Simulation summary

Q: What does r2SCAN with HSE06 band edges give for interstitial H in MgO in Fm-3m (remark: such peaks were too low in GaN)?
A: The luminescence peak if a centre of charge -1 captures a hole radiatively is 2.44 eV.